CoZrSi [No. 62]; HSE06; volume 14.5 Å³/atom
Si3W2C2N3 [No. 160], at 16 GPa; rSCAN; density of states within about 0.2 eV of the Fermi level 0.178 states/eV per atom